1. low-cristobalite SiO2(101) (single-silanol coverage: 4.9 nm⁻²), band of the antisymmetric Ru-C stretch of C bonded to O and Ru (mixed with the torsion of OH bonded to Si; one mode per cell) at the reacting site after the step Ru(chd)(CO)3 → Ru(chd)(CO)2* + CO (chd = 1,3-cyclohexadiene), 1.6 nm² supercell: PBEsol (remark: not checked against measurements; the product may have lower forms) infrared intensity (per cell, field normal to the surface) 0.3 km/mol